DFT results

cubic MgIn7 [Fm-3m] was studied in r2SCAN, where its formation energy equals -0.03 eV atom⁻¹.
Within r²SCAN+rVV10, monoclinic Cs2U3Se8 [C2/m] is found to have a formation energy of -1.43 eV atom⁻¹.